1. chlorine-terminated silicon (100)-(2×1) with singly capped dimer atoms and 0.8 × 10¹⁴ cm⁻² of fluorine in place of chlorine, recoil ejection of F from the surface, F coordinated to 1 Si of the surface and sitting 0.44 Å below the top atom, one run after a 6.88 eV kick straight out along the normal, lateral cell area 1.18 nm², 0 K: r2SCAN molecular dynamics rise of the F (at 6.75 fs) 0.53 Å, rise of the F (at 14.91 fs) 1.06 Å, rise of the F (at 25.34 fs) 1.59 Å, rise of the F (at 36.36 fs) 2.02 Å, rise of the F (at 52.53 fs) 2.53 Å